bare m-HfO2(-111) surface, surface Hf atom (bonded to 6 O, and to O of the adsorbate; 1.4 Å below the adsorbate-free surface's top heavy atom; one of 2 alike) beside the adsorbed product of the step CCTBA → CO* + C11H10Co2O5* (CCTBA dissociates at its Co-C bond), coverage 0.76 per nm² by PBEsol ΔSCF on r²SCAN+rVV10 geometries (remark: its lab check passed, but had no case like this; the product may have lower forms; less sure for a transition metal in a compound) -> ΔBE(Hf 4f7/2) vs. the substrate peak 0.13 eV
Si3N4(0001) (β phase, NH2: 6.0 nm⁻², NH: 6.0 nm⁻²), C atom (in a molecule with no bond to the surface; bonded to 3 H and N; one of 8 alike) of intact adsorbed Hf(NMe2)4, coverage 0.67 per nm² by r²SCAN ΔSCF on r²SCAN+rVV10 geometries (remark: its lab check passed, but had no case like this) -> C 1s BE (vs. E_vac of the adsorbate-free surface, one-point calibration to experiment) 290.29 eV
interphase-boundary diffusion of Ti along the coincidence-matched Cu(111)/Ru(0001) interface, matched at 13:12 surface cells, rotated by 16.1°, Ru strained by -2.7% and -2.7% by RPBE (remark: the same calculation in r2SCAN missed its lab check; an idealized interface) -> relative stability of substitutional Ti (energy above the lowest-energy Ti state there) 0.00 eV, relative energy of the substitutional Ti–vacancy pair on Cu sites, referenced to the most stable Ti state there 0.73 eV
ordered GeSe0.75S0.25 (space group P-1, triclinic), Sb_Ge center, an ordered alloy, on the 2i site with 1 S + 2 Se neighbours at a mean 2.53 Å by DD-RSH-CAM (remark: this method missed its lab check) -> E(−/+) - E_VBM 1.12 eV, E_CBM - E(−/+) 0.29 eV
gas-phase abstraction Ni(EtCp)2 + OH → Ni(cyclo[C(CH2CH2)CHCHCHCH])(EtCp) + H2O by ωB97M-V on a saddle from the learned potential OrbMol-v2 (remark: not checked against measurements; DFT didn't confirm this saddle) -> relative electronic energy of the doublet TS (separated reactants = 0) 67.1 kJ mol⁻¹
alpha-quartz silica, Sn_Si–Ga_Si pair, in its lowest form at each charge by DFT-r2SCAN (remark: the pair may not be bound; not checked against measurements) -> lowest diagonal component of the elastic dipole tensor in its principal axes, for charge state -1 and a Fermi level at the valence band edge (positive if it swells the crystal) 1.6 eV, intermediate principal component of the defect elastic dipole in charge state -1, Fermi energy at the valence-band maximum, positive for a defect that expands the host 4.9 eV, largest principal value of the elastic dipole tensor in charge state -1 with the Fermi level at the VBM (positive for lattice expansion) 9.8 eV
Cl loss from SiCl2F2* to give SiClF2* and Cl* on the Si-terminated (210) facet of HfSi (axis convention b < c < a) by harmonic transition-state theory on RPBE//rev-vdW-DF2 (remark: DFT didn't follow the whole path) -> log10 of the site-normalized backward rate constant in s⁻¹ at unit coverages, 300 °C -4.5, common logarithm of the reaction probability per molecule striking the surface from the gas at 300 °C -9.7
reaction Mo(acac)3(g) + SiH4(g) → Mo(s) + SiH3OC(CH3)(CHC(CH3)(O))(g) + 8/5 CH2CCHCCH(g) + 2 CO2(g) + 43/10 H2(g), acac: acetylacetonate by rev-vdW-DF2 (remark: this method missed its lab check, putting depositions too far uphill) -> reaction energy from total electronic energies 8.55 eV, reaction free energy at 200 °C with each gas at 1 bar 2.61 eV, reaction free energy at 300 °C with each gas at 1 bar 1.58 eV, reaction free energy at 400 °C with each gas at 1 bar 0.54 eV
single Al atom adsorbed on Cu(100) at a biaxial strain of −1.5% by r²SCAN+rVV10 -> shortest distance to an Cu atom at the most stable adsorption site 2.41 Å, vertical adatom height in the most favourable adsorption site, referenced to the clean surface's outermost atom 1.65 Å, Bader charge at the lowest-energy site 0.99 e, size of the adatom's Hirshfeld spin moment at its lowest-energy binding site 0.00 μB
gas-phase formation of ZrH3Cl and BH2Cl from ZrH2Cl2 and BH3 via ligand exchange by ωB97X-D3(BJ) -> entropy change of the reaction at 298 K and 1 bar 8.9 J/(mol K), change in zero-point energy on reaction -2.5 kJ mol⁻¹
cubic yttrium oxide (space group Ia-3, cubic), Si_Y center, on the Y site with 6 O neighbours at a mean 2.28 Å, net spin 0 μB at charge +1 and 1 μB at charge 0 by DFT-r2SCAN (remark: one charge is never the lowest (negative U); from an extrapolated curve; such barriers missed their lab check, and real ones can be far lower) -> ΔEb for electron capture, q = +1 (classical, from potential energy curves along the configuration coordinate) 0.05 eV, Marcus-theory energy barrier to electron capture, initial charge +1 0.05 eV
the reaction SiBrCl3* → SiCl3* + Br* on Si-terminated ZrSi2(021) (axes c < a < b) by harmonic transition-state theory on RPBE//rev-vdW-DF2 (remark: DFT didn't follow the whole path) -> log10 of the site-normalized backward rate constant in s⁻¹ at unit coverages, 300 °C -4.0, common logarithm of the reaction probability per molecule striking the surface from the gas at 300 °C -12.2